Simulation summary

Cs2BaPb2Te4 in No. 12 was studied in hybrid DFT (HSE06), where its calculated band gap equals 1.38 eV.
GeH2ClI in No. 33 (at 8 GPa) was studied in r2SCAN+D3(BJ), where its calculated band gap equals 3.42 eV.
Within DFT (r2SCAN), SrCd2As2 in No. 164 (+1.6% uniaxial strain along [0001]) is found to have a calculated band gap of 0.61 eV.
Within DFT (r2SCAN), HfZrN2 in C2/m (-1% biaxial strain in the (001) plane) is found to have a calculated band gap of 0.00 eV.
Within DFT (r2SCAN), SnGe3Si6 in No. 44 (+0.75% shear strain between [001] and [010]) is found to have a calculated band gap of 0.26 eV.
Zn2SSe in No. 160 (at 3 GPa) was studied in DFT-PBEsol, where its calculated band gap equals 1.57 eV.
InGaSSe in R3m was studied in GW (G0W0@r2SCAN), where its calculated band gap equals 1.79 eV.
Within GW (G0W0@HSE06), Ba4Zr3S10 in No. 139 is found to have a calculated band gap of 1.44 eV.
YInN2 in No. 12 was studied in hybrid DFT (HSE06), where its calculated band gap equals 2.20 eV.
Within PBEsol+DMFT, MnAu4Mg3 in I4/mmm (+0.75% biaxial strain in the (001) plane) is found to have a calculated band gap of 0.00 eV.
Within hybrid DFT (HSE06), Cu4Sn2BiSb in F222 is found to have a calculated band gap of 0.00 eV.
MgRhCo2C in No. 123 (+2.25% biaxial strain in the (001) plane, other dimensions held) was studied in DFT (LDA), where its calculated band gap equals 0.00 eV.
Within GW (G0W0@PBEsol), BaP2O4H4 in No. 68 (+1% uniaxial strain along [001]) is found to have a calculated band gap of 7.45 eV.
C2HgN2 in No. 122 (+1.5% shear strain between [110] and [001]) was studied in optB88-vdW, where its calculated band gap equals 4.83 eV.
Within hybrid DFT (HSE06), FeCo3 in No. 187 is found to have a calculated band gap of 0.00 eV.
AgAuGa2Se4 in No. 82 was studied in r2SCANh, where its calculated band gap equals 0.76 eV.
Within r2SCAN+D3(BJ)-ATM+SOC, K2TaAlO6 in No. 123 (P4/mmm order with 33% unlike pairs) is found to have a calculated band gap of 0.00 eV.
Within DFT (r2SCAN), Mg4SiGe3P2As6 in P1 (+1.5% uniaxial strain along [001]) is found to have a calculated band gap of 1.50 eV.
Within HSE06+D3(BJ), HfPtSnS6 in No. 8 is found to have a calculated band gap of 2.05 eV.
Within vdW-DF2, Hf3TaS2Se4Te2 in No. 156 is found to have a calculated band gap of 0.00 eV.
Within DFT-PBEsol, NiAl7 in I4/mmm is found to have a calculated band gap of 0.00 eV.
Within DFT (r2SCAN), rock-salt plutonium antimonide is found to have a calculated band gap of 0.00 eV.
Within hybrid DFT (HSE06), CsRbOsO4 in No. 82 (I-4 order with 100% unlike pairs) is found to have a calculated band gap of 2.53 eV.
FePt3Zn2 in No. 123 was studied in DFT (LDA), where its calculated band gap equals 0.00 eV.